Within ωB97X-D3(BJ), WBr5 + GeH2 → W(GeH2Br)Br4 (insertion, gas phase) (remark: the bond is only partly broken in the product) is found to have a Hirshfeld charge on the W in the product of 0.26 e and a Hirshfeld charge on the Ge in the product of 0.23 e.
Within ωB97X-D3(BJ), the gas-phase addition WO2Cl2 + GeH4 → W(GeH3O)(OH)Cl2 is found to have a Hirshfeld charge on the W in the product of 0.60 e and a Hirshfeld charge on the Ge in the product of 0.41 e.
the gas-phase oxidative addition WCp2 + GeH4 → WH(GeH3)Cp2 was studied in ωB97X-D3(BJ), where its Hirshfeld charge on the W in the product equals 0.16 e.